First-principles data

formula  space group  case  functional  remark  result
V₂FeBaAgNaO₈  P3m1, no. 156  under biaxial strain of +2% in the (0001) plane, other dimensions fixed  HSE06  -  elastic strain energy 6.606 meV per atom; average in-plane stress (tensile positive) 4.095 GPa
CaEu2Al6Ge6  P-31m  -4.5% biaxial strain in the (0001) plane  MACE-MPA-0 (machine-learned potential)  -  elastic strain energy 28.64 meV per atom; average in-plane stress (tensile positive) -4.951 GPa
NiZrGe  Pnma, no. 62  +2% strain applied along the [010] axis  MACE-MPA-0 (machine-learned potential)  -  elastic strain energy 2.171 meV per atom; σ (uniaxial, tension positive) 2.178 GPa
CoTi  Pm3̄m, no. 221  -2.4% strain applied along the [111] axis  PET-OMat-S (machine-learned potential)  -  elastic strain energy 4.447 meV per atom; σ (uniaxial, tension positive) -4.524 GPa
Ni₂Mg₂Si₃  C2/m, no. 12  -1% strain applied along the [100] axis  PET-OMAD-S (machine-learned potential)  -  elastic strain energy 0.752 meV per atom; σ (uniaxial, tension positive) -1.751 GPa
Cs2InF5  P4/mmm  +1.5% biaxial strain in the (001) plane, other dimensions held  GAM  -  elastic strain energy 0.732 meV per atom; average in-plane stress (tensile positive) 0.495 GPa
Al₂Au₅Ca₂  P4/mmm, no. 123  +1% equibiaxial strain in (100)  SG4  -  elastic strain energy 1.006 meV per atom; average in-plane stress (tensile positive) 0.757 GPa
SnZnCu₂S₄  I4̄2m, no. 121  +2.25% strain along the [110] axis, no transverse cell relaxation  LDA  -  elastic strain energy 4.030 meV per atom; σ (uniaxial, tension positive) 2.929 GPa
VCo3  P63/mmc  +3% biaxial strain in the (0001) plane, other dimensions held  MEAM (force field)  -  elastic strain energy 24.48 meV per atom; average in-plane stress (tensile positive) 10.82 GPa
PdCo₂CrN  P4/mmm, no. 123  +1.6% strain applied along the [001] axis  r2SCAN  doubtful: two programs disagree under PBEsol  elastic strain energy 0.720 meV per atom; σ (uniaxial, tension positive) 1.577 GPa
Ag₃Ca₄Ge  R3̄m, no. 166  +0.8% strain applied along the [112̄0] axis  SevenNet-l3i5 (machine-learned potential)  -  elastic strain energy 0.249 meV per atom; σ (uniaxial, tension positive) 0.392 GPa
Hf3Pt2NiAl3  P-62m  +2.4% uniaxial strain along [0001]  r2SCAN  doubtful: the k-mesh, or the interpolation on it, may be too coarse  elastic strain energy 1.856 meV per atom; σ (uniaxial, tension positive) 0.712 GPa
CuCo₄Se₈  F4̄3m, no. 216  +1% equibiaxial strain in (111)  PET-OMat-S (machine-learned potential)  -  elastic strain energy 0.973 meV per atom; average in-plane stress (tensile positive) 0.822 GPa
V2GaS4  I41/amd  +1% uniaxial strain along [110]  PET-OMat-S (machine-learned potential)  -  elastic strain energy 0.498 meV per atom; σ (uniaxial, tension positive) 0.875 GPa
BiInHg₂Sr  C2/m, no. 12  under biaxial strain of +2% in the (010) plane, other dimensions fixed  r2SCAN  -  elastic strain energy 5.654 meV per atom; average in-plane stress (tensile positive) 1.474 GPa
W₅V₃  Im3̄m, no. 229  +2.4% strain along the [111] axis, no transverse cell relaxation  r2SCAN  doubtful  elastic strain energy 9.718 meV per atom